Simulation summary

Task: estimate the ωB97M-V//PBE0-D3(BJ) result for the gas-phase reaction GaH2(NEt2) → GaH3 + EtN=CHMe (remark: not checked against measurements).
Answer: Δ‡H at 298 K (one step) 138.1 kJ mol⁻¹, activation Gibbs energy ΔG‡ at 298 K and 1 bar for a single step 141 kJ mol⁻¹, activation Gibbs energy ΔG‡ at 500 K and 1 bar for a single step 141 kJ mol⁻¹ and activation Gibbs energy ΔG‡ at 700 K and 1 bar for a single step 141 kJ mol⁻¹